Within PET-OMAD-S (machine-learned potential), ordered Hf0.5Zr0.5O2 (Pc) (-2.4% biaxial strain in the (001) plane) is found to have a lowest optical phonon at the zone centre (negative if imaginary) of 130.5 cm⁻¹.

InGa4AlP6 (R3) (+2% biaxial strain in the (0001) plane) was studied in r2SCAN+D3(BJ), where its lowest optical phonon at the zone centre (negative if imaginary) equals 74.80 cm⁻¹, its mean electronic relative permittivity equals 9.067 and its long-wavelength refractive index (mean over directions) equals 3.011.

strontium titanium oxide (Amm2) was studied in r²SCAN, where its lowest optical phonon at the zone centre (negative if imaginary) equals -33.33 cm⁻¹, its mean electronic relative permittivity equals 5.504 and its long-wavelength refractive index (mean over directions) equals 2.346. When SrTiO3 (Pm-3m) is measured, the electronic permittivity is 6.2 (square of refractive index) and the refractive index is 2.409 (single crystal, at 589 nm, Verneuil boule).

Within GGA-PBEsol, phenacite-type trigermanium tetranitride (-2.4% biaxial strain in the (0001) plane) is found to have a lowest optical phonon at the zone centre (negative if imaginary) of 98.32 cm⁻¹ and a mean electronic relative permittivity of 5.093.

Within PET-OMAD-S (machine-learned potential), ordered Ge0.875Si0.125 (Amm2) is found to have a lowest optical phonon at the zone centre (negative if imaginary) of 57.45 cm⁻¹.

Within GGA-PBEsol, ordered PbS0.25Se0.75 (P4/mmm) (-4.5% uniaxial strain along [001], other dimensions held) is found to have a lowest optical phonon at the zone centre (negative if imaginary) of 12.81 cm⁻¹.

Al3P2As (Imm2) (on the lattice of Ga3P2As) was studied in r2SCAN+D3(BJ)-ATM, where its lowest optical phonon at the zone centre (negative if imaginary) equals 116.9 cm⁻¹, its mean electronic relative permittivity equals 7.583 and its long-wavelength refractive index (mean over directions) equals 2.754.

Within PBEsol+D3(BJ), ordered Hg0.5Zn0.5Se0.5Te0.5 (R3m) is found to have a lowest optical phonon at the zone centre (negative if imaginary) of 26.23 cm⁻¹.

Within PBE+D3(BJ), 3R-tungsten(IV) sulfide (R3m) is found to have a lowest optical phonon at the zone centre (negative if imaginary) of 295.6 cm⁻¹.

ordered Ba0.5Sr0.5ZrO3 (P-6m2) was studied in SevenNet-0 (machine-learned potential), where its lowest optical phonon at the zone centre (negative if imaginary) equals -181.4 cm⁻¹.

HAlO2 (Pmn21) was studied in GGA-PBEsol, where its lowest optical phonon at the zone centre (negative if imaginary) equals 268.5 cm⁻¹, its mean electronic relative permittivity equals 3.237 and its long-wavelength refractive index (mean over directions) equals 1.799. Measurements on HAlO2 (boehmite, Cmcm) find a refractive index of 1.624 (at 589 nm, single value).

Li2La2GaSi2 (Cmc21) was studied in PET-OMat-S (machine-learned potential), where its lowest optical phonon at the zone centre (negative if imaginary) equals 58.62 cm⁻¹.

trigonal Te (P3121) was studied in GGA-PBE, where its lowest optical phonon at the zone centre (negative if imaginary) equals 81.90 cm⁻¹.

Within GGA-PBEsol, MgSnN2 (P3m1) is found to have a lowest optical phonon at the zone centre (negative if imaginary) of 126.3 cm⁻¹.

ordered Si0.5Ge0.5 (R-3m) was studied in LAK, where its lowest optical phonon at the zone centre (negative if imaginary) equals 105.0 cm⁻¹.

Hf4Ti2CN5 (P-3m1) was studied in PET-OMAD-S (machine-learned potential), where its lowest optical phonon at the zone centre (negative if imaginary) equals 53.29 cm⁻¹.

SnPb3Te4 (Pm-3m) was studied in GFN1-xTB (tight binding), where its lowest optical phonon at the zone centre (negative if imaginary) equals 24.22 cm⁻¹.

Within SevenNet-l3i5 (machine-learned potential), HfTi2TaO8 (Pmmm) is found to have a lowest optical phonon at the zone centre (negative if imaginary) of -175.6 cm⁻¹.

Within SevenNet-l3i5 (machine-learned potential), HfVO4 (P-4m2) is found to have a lowest optical phonon at the zone centre (negative if imaginary) of -61.80 cm⁻¹.

high cristobalite (silicon(IV) oxide) (+1% biaxial strain in the (111) plane) was studied in GGA-PBEsol, where its lowest optical phonon at the zone centre (negative if imaginary) equals -60.71 cm⁻¹.

Na2MoO4 (Cmcm) was studied in PET-OMat-S (machine-learned potential), where its lowest optical phonon at the zone centre (negative if imaginary) equals 40.82 cm⁻¹.

hexagonal tungsten mononitride (P-6m2) (on the lattice of WC) was studied in GGA-PBEsol, where its lowest optical phonon at the zone centre (negative if imaginary) equals 457.3 cm⁻¹.

Within GGA-PBEsol, CuPt-ordered GaP0.5As0.5 (+1.5% biaxial strain in the (11-20) plane, other dimensions held) is found to have a lowest optical phonon at the zone centre (negative if imaginary) of 69.72 cm⁻¹.

Within GGA-PBEsol, ordered In0.25Ga0.25Al0.5N (Pm) is found to have a lowest optical phonon at the zone centre (negative if imaginary) of 114.7 cm⁻¹, a mean electronic relative permittivity of 5.651 and a long-wavelength refractive index (mean over directions) of 2.377.